Computed values

According to PBE0-D3(BJ)/SMD//B3LYP-D4, the aqueous cleavage of the Si-Ge bond of Si(OH)-Ge at a corner of a ten-atom cage cut from silicon and capped with H, as on a (111) face, with Si elsewhere (a cluster model of SiGe) by HF (3 additional explicit water molecules, 1 M etchant, associative mechanism) (remark: this method missed its lab check; the change with temperature is unreliable; rough, as its top isn't a saddle; ωB97M-V's barriers for Ge and SiGe are far above those from measured etch rates) has a log10 of the Eyring rate per bond in s⁻¹ (80 °C, 1 mol/L of etchant) of 1.0.

At the r2SCAN+rVV10//rev-vdW-DF2 level, the dissociation step *HCOOH → *HCO + *OH on O/Ru(0001) with 9.8 O atoms per nm² already on the surface (simulation cell of 1.02 nm² in the surface plane) (remark: the same calculation in rev-vdW-DF2 missed its lab check on clean surfaces' barriers; the barrier may be too high, as the path starts above the reactants' lowest state; the layer rearranges into a higher form than its reference, and a lower one may exist) shows an activation barrier from the adsorbed reactant of 0.90 eV, a reverse activation barrier from the separately adsorbed products of 0.46 eV and an energy of the transition state less that on the clean surface, both relative to the gas of 0.49 eV.

At the harmonic transition-state theory on optB88-vdW//rev-vdW-DF2 level, Ir(cyclo[CCH2CH2CHCHCH2CH2CH])(EtCp)* → Ir(EtCp)* + cyclo[CCH2CH2CHCHCH2CH2CH]* on Ir(100) (remark: the same calculation in rev-vdW-DF2 missed its lab check on barriers; an adsorbate's ring lies on the surface, and has nearly left its metal; the saddle has no imaginary mode on a rigid slab; the barrier may be too low, as DFT didn't follow the whole path) shows a log10 of the forward rate constant in s⁻¹ (200 °C) of 2.3, a log10 of the forward rate constant in s⁻¹ (300 °C) of 4.2 and a log10 of the forward rate constant in s⁻¹ (400 °C) of 5.4.

According to r2SCAN on HSE06 geometries, a substitutional cobalt atom (Co_Ge) in Ge (experimental lattice constant, charge state -2, S = 3/2, approximately Td symmetry) has a net spin on all the Co atoms of 2.13 electrons and a net spin on all the Ge atoms of 0.87 electrons.

At the binary-encounter-Bethe (BEB) theory on G0W0 levels//ωB97X-D3(BJ) level, gaseous BH(OH) (name: hydrido(hydroxo)boron) (remark: not checked against measurements) shows an electron energy at the peak of the ionization cross section of 78 eV.

At the r2SCAN+rVV10//rev-vdW-DF2 level, H2 adsorbed on Si-terminated TaSi2(10-12) precovered with 5.2 Cl per nm² (simulation cell of 1.53 nm² in the surface plane) (remark: the same calculation in rev-vdW-DF2 missed its lab check on clean surfaces) shows an adsorption energy (negative if bound) of -0.05 eV and a change in adsorption energy from the clean surface (positive if weaker) of 0.00 eV.

At the r2SCAN ΔSCF level, Ni on Ti's site in anatase TiO2 in I41/amd (charge 0, atom: Ti with 6 O at 1.91 to 2.01 Å, 3.0 Å from the defect) (remark: such values missed their lab check, which had only other elements; metastable, as the same atoms form a lower defect) shows a core-level Ti 2p binding-energy shift (relative to the perfect crystal) of -0.08 eV, an initial-state part of the Ti 2p shift (relative to the perfect crystal) of -0.02 eV and a final-state (screening) part of the Ti 2p shift (relative to the perfect crystal) of -0.06 eV.

According to r2SCAN+rVV10, the etch step *Zn + *SH + HF(g) + HF(g) → *Zn-F + HF(g) + H2S(g) (HF turning SH into H2S, with a second HF as the proton's relay) on zinc-blende ZnS(110), with one H2S for each top Zn, a third of them split into SH and H (1.22 nm² cell) (remark: the reference surface relaxed to a lower form; the saddle covers only part of the step) has a lower bound on the transition state's imaginary frequency of 33 cm-1.

According to DFT (PBEsol), a single Pt adatom on one-layer WS2 (remark: the same calculation in r2SCAN+rVV10 missed its lab check on metal adatoms) has an adsorption energy from the free atom (negative if bound) of -3.328 eV.

At the r2SCAN meta-GGA level, the magnesium-vacancy pair (Mg_Ga–V_Ga) in GaN (spin-polarized, total moment 1 μB at charge state +1 and 0 μB at charge state 0) (remark: the spin is unsure; such barriers missed their lab check, and real ones can be far lower) shows a classical capture barrier from the configuration-coordinate curves (electron capture at charge +1) of 0.71 eV, a Marcus capture barrier (electron capture at charge +1) of 0.99 eV and a Marcus capture barrier (hole capture at charge 0) of 0.01 eV.

At the PBEsol on r2SCAN geometries level, Al on Ti's site (1.0 Å outside the electrode's outer plane; nearest its centre are Al at 0.0 Å, O at 1.7 Å and O at 1.8 Å) in a stack of (010)-oriented monoclinic ZrO2 between two (001)-oriented TiN electrodes with O added at an areal density of 5.5 nm⁻² (remark: atoms' shifts narrowly missed their lab check; one small model of the interface; atoms move off their sites) shows an initial-state N 1s binding-energy shift caused by the defect (mean over 2 atoms 3.4 Å from the defect's centre, the lower in value of 2 sorts there) of -0.36 eV and an initial-state N 1s binding-energy shift caused by the defect (one atom 3.4 Å from the defect's centre, the higher in value of 2 sorts there) of -0.26 eV.

At the r2SCAN meta-GGA level, an In atom (with a share of the trapped electrons; neighbours O at 2.12, 2.15, 2.19 and 2.23 Å; nearest metal In at 2.91 Å; 5.06 Å from the defect) at an O vacancy holding one H (charge -1; as H on metal; the missing O was bonded to 3 In and 1 Ga; nearest metals In at 1.9 Å, In at 2.0 Å, Ga at 2.1 Å, In at 2.7 Å and Ga at 3.7 Å) in amorphous ternary oxide containing indium and gallium in a mole ratio of 3 to 1 (remark: such values missed their lab check, which had only other elements; a learned potential made the glass; it may ionize in a larger cell; metals trap two of the electrons, and in HSE06 such forms are almost never as stable as charge +1) shows a quadrupole coupling C_Q of ¹¹⁵In of 261 MHz and a field-gradient asymmetry η of 0.45.

At the HSE06 ΔSCF on r2SCAN geometries level, the cadmium-vacancy pair (Cd_Ga–V_P) in GaP (charge 0, atom: Ga with 3 P at 2.36 to 2.37 Å and 1 Cd at 3.12 Å, 2.3 Å from the defect) (remark: such values missed their lab check, which had only other elements; one k-point can split like atoms by about 0.3 eV) shows a core-level Ga 2p binding-energy shift (relative to the perfect crystal) of 0.12 eV.

At the G0W0@ωB97X-D3(BJ)//ωB97X-D3(BJ) level, gaseous Si(NEt2)(OMe)2 (name: (diethylamido)dimethoxosilicon) (remark: not checked against measurements) shows a binding energy of occupied level 13 (counted from the highest, with levels of like energy grouped) of 13.5 eV, a binding energy of occupied level 14 (counted from the highest, with levels of like energy grouped) of 14.0 eV, a binding energy of occupied level 15 (counted from the highest, with levels of like energy grouped) of 14.6 eV, a binding energy of occupied level 16 (counted from the highest, with levels of like energy grouped) of 15.3 eV, a binding energy of occupied level 17 (counted from the highest, with levels of like energy grouped) of 15.8 eV and a binding energy of occupied level 18 (counted from the highest, with levels of like energy grouped) of 16.1 eV.

At the r2SCAN meta-GGA level, a Ga atom (bonded to 4 O; 3.94 Å from the defect) at an O vacancy holding one H (charge -1; as H on metal; the missing O was bonded to 3 Ga; nearest metals Ga at 1.7 Å, Ga at 1.7 Å, Ga at 1.7 Å, Ga at 3.5 Å and Ga at 3.7 Å) in amorphous multicomponent oxide with In, Ga and Zn cations in a mole ratio of 1:4:1 (remark: not checked against measurements; a learned potential made the glass; metals trap two of the electrons, and in HSE06 such forms are almost never as stable as charge +1; without the cell's charged background, about 0.2 eV higher per unit of positive charge; with the core hole its sign may differ) shows an initial-state Ga 1s binding-energy shift (relative to its element's mean in the defect-free film) of 0.00 eV and an initial-state Ga 1s binding-energy shift (relative to the same atom without the defect) of 0.11 eV.

At the HSE06-D3(BJ) on r2SCAN+rVV10 geometries level, a bilayer of PtSSe (S-Pt-Se from the bottom) midway between AbC AbC and AbC BcA stacking (site letters run upward through the stack, cations lowercase and anions uppercase) (remark: not checked against measurements) shows an electrostatic potential step (vacuum above minus below) of 1421.3 mV.

At the r2SCAN-D4/SMD//B3LYP-D4 level, the aqueous Si-Si cleavage reaction between HF and the SiH(SiH3)2-SiH3 cluster model of silicon (2 extra explicit H2O, [etchant] = 1 M, direct route, no adduct) (remark: this method missed its lab check; the change with temperature is unreliable) shows a log10 of the Eyring rate per bond in s⁻¹ (80 °C, 1 mol/L of etchant) of -8.1.

According to rev-vdW-DF2, CH2C(C)CC adsorbed on Al/Ru-terminated RuAl(110) has a net Bader charge on the adsorbate of -1.73 e, a work function change on adsorption (one adsorbate per 1.01 nm²) of -0.10 eV and a highest harmonic wavenumber of the adsorbate of 3126 cm-1.

According to r2SCAN molecular dynamics, the recoil ejection of AlO from the surface of (110)-oriented aluminum with 4.4 × 10¹⁴ oxygen atoms/cm² added to its bare surface (AlO kicked as a unit along the outward surface normal, shared ligands included, 1 Al-Al, 3 Al-O and 1 O-Al surface bonds, Al 0.94 Å below the topmost atom, 0.90 nm² supercell, T = 0 K, one 11.85 eV recoil trajectory, fragment taken as the kicked atoms with whatever ligands clung to them, less any lost) has a rise of the departing fragment (at 108.25 fs) of 3.51 Å, a rise of the departing fragment (at 178.38 fs) of 4.00 Å, a rise of the departing fragment (at 206.05 fs) of 4.54 Å, a rise of the departing fragment (at 235.59 fs) of 5.04 Å and a rise of the departing fragment (at 259.22 fs) of 5.52 Å.

At the optB88-vdW//rev-vdW-DF2 level, CoCl2(ads) on (Co,Si)-terminated CoSi(100) with I preadsorbed at 5.1 nm⁻² (simulation cell of 1.17 nm² in the surface plane) (remark: the same calculation in rev-vdW-DF2 missed its lab check on clean surfaces; the layer rearranges into a higher form than its reference, and a lower one may exist; the search may have missed a lower arrangement of the layer) shows an adsorption energy (negative if bound) of -1.82 eV and a change in adsorption energy from the clean surface (positive if weaker) of 2.03 eV.

According to rev-vdW-DF2, a single adsorbed Bi atom on θ-TaN(0001) bearing a full NH layer at the next N positions (remark: an idealized termination) has a distance to the nearest H atom (at the easiest hop's saddle) of 1.87 Å, a height above the clean surface's outermost atom (at the easiest hop's saddle) of 0.90 Å, a Bader charge (at the easiest hop's saddle) of 1.09 e and a magnitude of its Hirshfeld spin moment (at the easiest hop's saddle) of 0.00 μB.

At the harmonic transition-state theory on optB88-vdW//rev-vdW-DF2 level, the Mo(C6H6)2* → Mo(C6H6)* + C6H6* step on Si-terminated tetragonal-phase MoSi2(112) at an Mo pre-coverage of 19.4 nm⁻² (simulation cell of 1.65 nm² in the surface plane) (remark: the same calculation in rev-vdW-DF2 missed its lab check on clean surfaces' barriers; the barrier may be far too high, as the path may not begin at the reactant's lowest pose; the surface itself rearranges; only an estimate, as no saddle converged; may be too fast, as any rise to the separated fragments isn't counted) shows a log10 of the reaction probability per collision from the gas (300 °C) of 0.0.

At the HISS level, Zn on Si's site near the interface of amorphous SiO2 on amorphous InGaZnO4 (0.8 Å into the amorphous SiO2 from interface 2, at a site bonded to 4 O) (remark: one site in one model; includes a wider rearrangement of the stack; involves a charge at which the stack's own anions bond to each other; not converged with the cell's size; the same calculation in HSE06 missed its lab check) shows a transition level above valence band of amorphous InGaZnO4 (0/-2) of 2.34 eV.

At the DD-PBE0 on HSE06 geometries level, vanadium incorporated on the zirconium sublattice in monoclinic ZrO2 in P2_1/c, no. 14 (charge 0, spin 1/2, about C1 symmetry, nucleus: O with 1 V at 1.90 Å and 2 Zr at 2.09 to 2.10 Å, 1.9 Å from the atom with the most spin) shows an isotropic ¹⁷O hyperfine coupling a of 3.45 MHz, an axial ¹⁷O hyperfine coupling b (A∥ = a + 2b) of -4.33 MHz, a quadrupole coupling eQVzz/h of ¹⁷O of -2.12 MHz and a net spin on the atom (in its Voronoi cell) of 0.003 electrons.

According to TASK on r2SCAN geometries, ZnSe (F-43m) with a substitutional aluminum concentration of 1.4×10²¹ cm⁻³ (6.25% of the zinc sublattice) (neutral dopants in a periodic supercell, undoped r2SCAN lattice parameters, without SOC) (remark: not checked against measurements; the sampled k-points may miss some valleys) has a Fermi level above the conduction band edge (undoped host with as many electrons in jellium) of 1.226 eV.

At the harmonic transition-state theory on rev-vdW-DF2 level, the reaction Al(C2H5)(EtCp)* → Al(EtCp)* + C2H5* on Al-terminated Ni2Al3(10-11) (remark: this method missed its lab check on barriers; the barrier may be too low, as DFT didn't follow the whole path; the barrier may be far too high, as the path may not begin at the reactant's lowest pose) shows a log10 of the backward rate constant in s⁻¹ (300 °C, per site at unit coverages) of 5.8.

At the DFT (PBEsol) level, Cu substituting for Si at the coincidence interface of tetragonal WSi2(110) with N-terminated TiN(111) (area per solute 0.71 nm², supercell with 4:9 surface cells, rotation angle 0.2°, in-plane strains in TiN of 1.2% and 0.4%) (remark: not checked against measurements; an idealized interface, with no sites tried inside the TiN) shows a segregation energy from a substitutional site in bulk WSi2 (negative if bound) (most stable site) of -0.01 eV.

At the r2SCAN-D4//ωB97X-D3(BJ) level, the gas-phase addition MoOCl3 + HI → Mo(OH)Cl3I (remark: not checked against measurements) shows an activation enthalpy at 298 K (from separated reactants, doublet path) of 31.7 kJ/mol.

According to r2SCAN meta-GGA, an O atom (bonded to 3 In and 1 Zn; 2.99 Å from the defect) at an O vacancy with one H 4.1 Å away (charge -1; as H on metal; the missing O was bonded to 2 In and 2 Zn; the metals nearest to the vacant site are Zn at 1.6 Å, In at 1.8 Å, In at 2.5 Å, In at 3.1 Å and Zn at 3.3 Å) in amorphous ternary oxide containing indium and zinc in a mole ratio of 1 to 1 (remark: not checked against measurements; a learned potential made the glass; metals trap two of the electrons, and in HSE06 such forms are almost never as stable as charge +1; without the cell's charged background, about 0.2 eV higher per unit of positive charge; with the core hole its sign may differ) has an initial-state O 1s binding-energy shift (relative to its element's mean in the defect-free film) of 0.33 eV and an initial-state O 1s binding-energy shift (relative to the same atom without the defect) of -0.07 eV.

According to r2SCAN meta-GGA, tin incorporated on the niobium sublattice (Sn_Nb) in NbAl3 in I4/mmm, no. 139 (remark: not checked against measurements) has a solution energy (against bulk Sn and bulk Nb) of 5.02 eV.

According to rev-vdW-DF2 with HSE06 band edges, scandium incorporated on the boron sublattice (Sc_B) in Al7BN8 in Cm, no. 8 (ordered alloy, chemical potentials referenced to the elemental phases) (remark: not converged with the cell's size; not checked against measurements) has a formation energy with Fermi level in mid gap of -2.70 eV and a most stable charge with Fermi level in mid gap of 0.00 e.

According to r2SCAN+rVV10, a near-interface Ge dangling bond with three Ge back-bonds at Al2O3/Ge(001) (0.7 Å into the Ge from interface 1, the upper (001) face of Ge against Al2O3, total charge 0, reaction: Ge-H + H′2 → Ge-H′ + HH′) (remark: one path at one site in one model; an end point may not be fully relaxed; not checked against measurements) has an energy of the final state relative to the neutral passivated site alone and H2 in the gas of -0.02 eV.